{"formula": "4H-SiC", "case": "Ca incorporated on the C sublattice (Ca_{C}), 4H polytype, hexagonal (h) C site, charge +2, Ca relaxed off the site, no free-carrier scattering, 1e20 defects/cm³", "xc": "HSE06 (partly with r²SCAN force constants) + T-matrix and Boltzmann transport", "remark": "the same calculation in r2SCAN missed its lab check on dopants that give free carriers; rough, as its electronic state depends on the k-points", "mean phonon-defect scattering rate at 2 THz (mass perturbation only) [ns⁻¹]": 0.075, "mean phonon-defect scattering rate at 3 THz (mass perturbation only) [ns⁻¹]": 0.42, "mean phonon-defect scattering rate at 4 THz (mass perturbation only) [ns⁻¹]": 1.5, "mean phonon-defect scattering rate at 6 THz (mass perturbation only) [ns⁻¹]": 13, "mean phonon-defect scattering rate at 8 THz (mass perturbation only) [ns⁻¹]": 70, "mean phonon-defect scattering rate at 12 THz (mass perturbation only) [ns⁻¹]": 29}
{"formula": "N-covered Ge(100) at 12.5 N atoms/nm², starting from the clean p(2×2) buckled-dimer surface", "case": "removal of one surface atom as Ge(g), 1.28 nm² cell", "xc": "r²SCAN+rVV10", "remark": "not checked against measurements; a rebuilt layer, which a real surface needn't reach; an upper bound", "energy cost of removal at the easiest site found, with any ligands abstracted from the surface [eV]": 4.53}
{"formula": "aqueous cleavage of the Si-Si bond of Si(OH)2-Si on an edge of a ten-atom cage cut from silicon and capped with H, as on a (100) face (a cluster model of silicon) by acid hydrolysis with H3O⁺", "case": "3 further explicit waters, etchant at 1 mol/L, direct path with no adduct", "xc": "r²SCAN-D4/SMD//B3LYP-D4", "remark": "this method missed its lab check; probably too high, as the hydronium must stay beside the bond", "free energy of activation ΔG_act (25 °C, max. rise from reactants or any prior minimum) [kJ/mol]": 115.9, "base-10 logarithm of the per-bond Eyring rate in s⁻¹ at 25 °C and an etchant concentration of 1 mol L⁻¹": -7.5}
{"formula": "gaseous SeH(SMe)", "case": "name: hydrido(methanethiolato)selenium", "xc": "binary-encounter-Bethe (BEB) theory on G0W0 levels//ωB97X-D3(BJ)", "remark": "not checked against measurements", "total ionisation cross section σ_ion for 10 eV electrons [Å²]": 0.284, "total ionisation cross section σ_ion for 12 eV electrons [Å²]": 1.18, "total ionisation cross section σ_ion for 15 eV electrons [Å²]": 2.85, "total ionisation cross section σ_ion for 20 eV electrons [Å²]": 5.77, "total ionisation cross section σ_ion for 30 eV electrons [Å²]": 9.50, "total ionisation cross section σ_ion for 50 eV electrons [Å²]": 11.9}
{"formula": "bare amorphous HfO2", "case": "surface Hf atom (bonded to 6 O, and to O of the adsorbate; 2.0 Å below the adsorbate-free surface's top heavy atom) beside reacted acetylacetone (enol) (split into C5H7O2 (on Hf) and H (on O)), coverage 0.84 per nm²", "xc": "r²SCAN ΔSCF on r²SCAN+rVV10 geometries", "remark": "its lab check passed, but had no case like this; one small patch, and a learned potential made the glass; other products may be lower; less sure for a transition metal in a compound", "Hf 4f7/2 chemical shift referenced to the substrate's own Hf 4f7/2 line [eV]": 0.16, "initial-state component of the Hf 4f7/2 binding energy shift with respect to the substrate line [eV]": 0.15, "relaxation contribution to the Hf 4f7/2 chemical shift with respect to the substrate peak [eV]": 0.01}
{"formula": "PtAl₂ as a non-crystalline solid", "case": "melt-quenched", "xc": "DFT (PBEsol)", "remark": "a learned potential made the glass", "typical Pt–Pt nearest-neighbor distance [Å]": 2.91, "typical interatomic distance from platinum to the closest aluminum [Å]": 2.48, "typical Al–Al nearest-neighbor distance [Å]": 2.72}
{"formula": "α-AlF3(01-12) with one added AlF3 unit", "case": "ligand transfer F* + Si(CH3)3(NMe2) → NMe2* + SiF(CH3)3, which hands NMe2 to the added Al atom (originally bonded to 5 F), 1.92 nm² cell", "xc": "r²SCAN+rVV10", "remark": "this method missed its lab check on barriers", "intrinsic barrier from the adsorbed state [eV]": 1.38, "transition state energy with respect to the separated reactants [eV]": -0.10, "reverse barrier (from the adsorbed state) [eV]": 0.92}
{"formula": "non-crystalline Ga-Zn oxide of metal composition Ga:Zn = 1:1", "case": "Zn atom (bonded to 5 O; 2.60 Å from the defect) at interstitial H (charge +1; as a hydroxyl; nearest metals Zn at 2.5 Å, Ga at 2.5 Å, Zn at 2.5 Å, Zn at 2.6 Å and Ga at 2.8 Å)", "xc": "LAK on r²SCAN geometries", "remark": "such values missed their lab check; a learned potential made the glass; includes a lasting rearrangement of the glass; the sign means little, as η is near 1", "zinc-67 quadrupolar coupling C_Q [MHz]": 19.7}
{"formula": "periclase (MgO)", "case": "Pd incorporated on the Mg sublattice (Pd_{Mg}), charge -1, spin 1/2, about D4h symmetry, nucleus: Mg with 6 O at 1.99 to 2.12 Å, 4.23 Å from the atom with the most spin, mean of 4 alike", "xc": "r²SCAN on HSE06 geometries", "²⁵Mg quadrupolar coupling constant C_Q [MHz]": -5.52, "∫(ρ↑ − ρ↓) dV over the atom's Voronoi cell [electrons]": 0.005}
{"formula": "a-Si:H (10% H, H₁₂Si₁₀₈ cell)", "case": "reaction Si-H + NH3 → Si-NH2 + H2 of one molecule with one Si-H bond, at one 1.5 Å bond picked as typical, with the attacked Si bonded to H at 1.50, Si at 2.33, Si at 2.35 and Si at 2.48 Å, and the leaving H to 1 Si, with the molecule beside it, before it reacts", "xc": "r²SCAN+rVV10", "remark": "a learned potential made the glass; other bonds change too; the molecule is no longer intact at the start", "distance of the departing hydrogen atom from the attacked silicon atom [Å]": 2.56, "separation between the Si under attack and the incoming molecule's N [Å]": 1.91, "distance between the attacking molecule's nitrogen and the transferring hydrogen [Å]": 1.03, "distance between the leaving H and the transferred H [Å]": 2.15}
{"formula": "AlH(CH₃)₂Cl on the mixed aluminum/ruthenium-terminated RuAl (110) surface", "xc": "rev-vdW-DF2", "remark": "this method missed its lab check; some starts fell apart, so it may be short-lived", "energy of formation from Al(s), CH₄(g), HCl(g) and H₂(g) [eV]": -1.92}
{"formula": "alpha-quartz SiO2", "sg": "P3221", "case": "Mg on Si's site next to interstitial Li, charge 0, spin 1/2, about C1 symmetry, nucleus: O with 1 Si at 1.67 Å and 1 Mg at 1.99 Å, with the most spin", "xc": "PBEsol on HSE06 geometries", "¹⁷O A_iso [MHz]": -17.3, "axial component of the ¹⁷O hyperfine tensor, (A∥ − A_iso)/2 [MHz]": -86.5, "oxygen-17 quadrupole coupling constant (QCC) [MHz]": -8.89, "∫(ρ↑ − ρ↓) dV over the atom's Voronoi cell [electrons]": 0.593}
{"formula": "diamond cubic Si", "sg": "Fd-3m", "case": "Au on Si's site next to Sb on Si's site, charge -1, spin 1/2, about Cs symmetry, nucleus: Si with 4 Si at 2.36 to 2.37 Å, 3.8 Å from the atom with the most spin, mean of 2 alike", "xc": "DD-PBE0 on HSE06 geometries", "∫(ρ↑ − ρ↓) dV over the atom's Voronoi cell [electrons]": 0.042}
{"formula": "S_C associated with H near the interface of SiO₂ on 4H-SiC(112̄0)", "case": "2.2 Å into the 4H-SiC from interface 1", "xc": "hybrid DFT (HSE06)", "remark": "one site in one model", "total spin moment in charge state +1 [Bohr magnetons]": 0.00}
{"formula": "amorphous oxide with a metal composition of In:Ga:Zn = 1:4:1", "case": "O atom (bonded to 3 Ga; 3.65 Å from the defect) at interstitial H (charge +1; as a hydroxyl; nearest metals Zn at 2.5 Å, Ga at 2.5 Å, Ga at 2.6 Å, Zn at 2.6 Å and Ga at 2.7 Å)", "xc": "LAK on r²SCAN geometries", "remark": "such values missed their lab check; a learned potential made the glass", "oxygen-17 quadrupolar coupling C_Q [MHz]": 4.44}
{"formula": "homogeneous gas-phase protolytic reaction between WBr₄F and HF producing WBr₃F₂ and HBr", "xc": "transition-state theory with Eckart tunneling on PW6B95-D3(BJ)//ωB97X-D3(BJ)", "remark": "the same calculation in ωB97M-V missed its lab check on rates; strong spin-orbit coupling is left out", "log10 of the high-pressure-limit rate constant (cm³ molecule⁻¹ s⁻¹) at 100 °C": -15.2, "log10 of the high-pressure-limit rate constant (cm³ molecule⁻¹ s⁻¹) at 200 °C": -14.7, "log10 of the high-pressure-limit rate constant (cm³ molecule⁻¹ s⁻¹) at 300 °C": -14.4, "log10 of the high-pressure-limit rate constant (cm³ molecule⁻¹ s⁻¹) at 400 °C": -14.2}
{"formula": "initially bare β-Si3N4(10-10), then modified (2 N replaced by 3 O: 3.0 per nm²)", "case": "recoil ejection of SiO from the surface, kick along the outward normal to the group SiO as a whole with ligands that it shared with its neighbours, which has 2 Si-N, 1 Si-O and 1 O-Si bonds to the surface and whose Si lies 0.88 Å below the highest atom, 1.32 nm² cell at 0 K, one trajectory after a recoil of 13.9 eV, the departing fragment being the kicked atoms with any ligands that hung on them, less any that have broken away", "xc": "r²SCAN molecular dynamics", "normal kinetic energy of the departing fragment at 118.66 fs [eV]": 0.97}
{"formula": "otherwise hydrogen-covered GaN(0001) surface", "case": "reaction B(C2H5)3(g) + NH2* → NH(B(C2H5)2)* + C2H6(g) (exchange with a surface group; the two bonds swap partners) at a surface Ga atom, H on three top atoms in four, a neighbouring Ga bears H, 1.05 nm² cell", "xc": "HSE06-D3(BJ)//r²SCAN+rVV10", "remark": "not checked against measurements; the surface rearranged as it relaxed", "energy of adsorption before reaction, with negative values for bound states [eV]": -1.30, "overall reaction energy, from separated reactants to separated products [eV]": -1.06, "ΔE_rxn from the separated reactants to the adsorbed products, prior to desorption [eV]": -1.65, "ΔE_des of the gaseous product [eV]": 0.59}
{"formula": "tetragonal rutile SnO₂", "case": "missing Sn atom (v_{Sn}), net spin 0 μB at charge 0 and 1 μB at charge -1, in a metastable form at charge 0", "xc": "HISS", "remark": "the same atoms are lower as another defect", "configuration-coordinate difference ΔQ between the q = 0 and q = -1 equilibrium geometries [amu^½ Å]": 6.40, "peak atomic displacement for the 0/-1 charge-state pair [Å]": 1.01}
{"formula": "non-crystalline In-Zn oxide of metal composition In:Zn = 2:1", "case": "O atom (bonded to 1 In and 3 Zn; 3.31 Å from the defect) at an O vacancy (charge +2; the missing O was bonded to 2 In and 1 Zn; nearest metals Zn at 1.5 Å, In at 2.1 Å, Zn at 2.7 Å, In at 2.9 Å and Zn at 3.1 Å)", "xc": "LAK on r²SCAN geometries", "remark": "such values missed their lab check; a learned potential made the glass", "oxygen-17 quadrupolar coupling C_Q [MHz]": 2.07}
{"formula": "C", "sg": "Fd3̄m, no. 227", "case": "cleavage on the (310) plane, a cut that shares one atomic plane's atoms between the two sides", "xc": "DFT (r2SCAN)", "remark": "not checked against measurements", "Griffith work of fracture after relaxation in a 1×1 in-plane cell (both fracture surfaces together) [J/m^2]": 11.98}
{"formula": "β-PbF2(111)", "case": "reaction PbCl2* → Pb vacancy + PbCl2(g) at a top Pb atom (originally bonded to 7 F), 1.35 nm² cell", "xc": "RPBE//r²SCAN+rVV10", "remark": "not checked against measurements; may include a rearrangement of the surface; the vacancy's form may be peculiar to r2SCAN+rVV10", "desorption energy (E_des) of the etch product [eV]": 1.67}
{"formula": "aluminum acetylacetonate species Al(acac)(CH₃) on Rh(100)", "case": "acac: acetylacetonate", "xc": "RPBE//rev-vdW-DF2", "remark": "the same calculation in rev-vdW-DF2 missed its lab check", "energy of formation from Al(s), CH₄(g), H₂O(g) and H₂(g) [eV]": 4.54}
{"formula": "gaseous GeMe3(OCH2CF3)", "case": "name: trimethyl(2,2,2-trifluoroethoxy)germane", "xc": "binary-encounter-Bethe (BEB) theory on G0W0 levels//ωB97X-D3(BJ)", "remark": "not checked against measurements", "E(σ_max) for electron-impact ionization [eV]": 86}
{"formula": "non-crystalline Ga-Zn oxide of metal composition Ga:Zn = 5:1", "case": "Zn atom (bonded to 4 O at 1.91 to 2.07 Å), defect-free, quenched sample 3", "xc": "LAK on r²SCAN geometries", "remark": "such values missed their lab check; a learned potential made the glass", "zinc-67 quadrupolar coupling C_Q [MHz]": -13.7}
{"formula": "amorphous phase of InGaZnO₄ (3 K/ps quench)", "case": "O atom (of a hydroxyl; neighbours Zn at 2.01 Å (which has 4 O), In at 2.28 Å (6 O), In at 2.30 Å (5 O); H at 0.987 Å; 0.99 Å from the defect) at interstitial H (charge +1; as a hydroxyl; nearest metals Zn at 2.4 Å, In at 2.6 Å, In at 2.7 Å, Zn at 2.9 Å and Zn at 3.0 Å)", "xc": "r²SCAN with half a core hole", "remark": "such values missed their lab check; a learned potential made the glass", "O K-edge XAS onset shift vs. the same atom in the defect-free structure [eV]": 2.07, "defect-induced shift of the same atom's O K-edge absorption centroid [eV]": 1.44}
{"formula": "tantalum carbide Ta₂C", "sg": "P3̄m1, no. 164", "case": "Pt hopping between interstitial positions", "xc": "DFT (r2SCAN)", "net atomic charge of Pt from Bader analysis, lowest-energy state [e]": -1.97, "μ(Pt) in the lowest-energy state [Bohr magnetons]": 0, "ΔV_rel (ground state) [Å³]": 21.4, "closest Pt-Ta contact in the lowest-energy structure [Å]": 2.34}
{"formula": "bare Ti(0001) substrate", "case": "ordered monolayer of the thiol C18H38S (R-SH → RS* + ½ H2, R = octadecyl), 5.39 molecules per nm², 2 per cell", "xc": "BEEF-vdW on rev-vdW-DF2 geometries", "remark": "not checked against measurements; r2SCAN+rVV10's magnetism here may be an artefact; without spin, though the layer may be magnetic", "ΔE_rxn per molecule (vs uncoated surface + gas, negative if favourable) [eV]": -3.32}
{"formula": "rearranged bare monoclinic ZrO₂(001) after replacement of 2.8 O/nm² with 2 Cl each", "case": "1.07 nm² cell", "xc": "rev-vdW-DF2//r²SCAN+rVV10", "remark": "a rebuilt layer, which a real surface needn't reach", "ΔE_vac vs. the unmodified surface (referenced to the potential deep in the slab) [eV]": 0.25}
{"formula": "ZrSiO₄", "sg": "I4₁/amd, no. 141", "case": "oxygen divacancy (v_{O}–v_{O}), charge -3, spin 1/2, about C1 symmetry, nucleus: Zr with 6 O at 2.20 to 2.68 Å and 1 Zr at 3.09 Å, with the most spin", "xc": "r²SCAN on HSE06 geometries", "remark": "hardly checked against measurements for such a metal; the orbital term is left out, and may be large; the isotropic part lacks core polarization; in a test radical the isotropic part was over 25% off the all-electron value", "⁹¹Zr dipolar hyperfine term T (A∥ = a_iso + 2T) [MHz]": 12.6}
{"formula": "gaseous WF2Cl2", "case": "name: dichlorodifluorotungsten", "xc": "G0W0@ωB97X-D3(BJ)//ωB97X-D3(BJ)", "remark": "not checked against measurements", "binding energy of occupied level 1 counted down from the HOMO, degenerate levels counted once [eV]": 8.7, "binding energy of occupied level 2 counted down from the HOMO, degenerate levels counted once [eV]": 12.1, "binding energy of occupied level 3 counted down from the HOMO, degenerate levels counted once [eV]": 12.4, "binding energy of occupied level 4 counted down from the HOMO, degenerate levels counted once [eV]": 12.6, "binding energy of occupied level 5 counted down from the HOMO, degenerate levels counted once [eV]": 13.0, "binding energy of occupied level 6 counted down from the HOMO, degenerate levels counted once [eV]": 13.1}
{"formula": "amorphous In-Ga-Zn oxide (In:Ga:Zn = 1:3:6)", "case": "Zn atom (with a share of the trapped electrons; neighbours O at 1.95, 2.15 and 2.17 Å; nearest metal Zn at 2.40 Å; 1.77 Å from the defect) at an O vacancy holding one H (charge -1; as H on metal; the missing O was bonded to 4 Zn; nearest metals Zn at 1.6 Å, Zn at 1.8 Å, Zn at 1.8 Å, Zn at 2.3 Å and Zn at 3.1 Å)", "xc": "r²SCAN ΔSCF", "remark": "not checked against measurements; a learned potential made the glass; metals trap two of the electrons, and in HSE06 such forms are almost never as stable as charge +1; without the cell's charged background, about 0.2 eV higher per unit of positive charge", "Zn 2p core-level binding energy shift relative to the Zn average in the defect-free film [eV]": 0.18}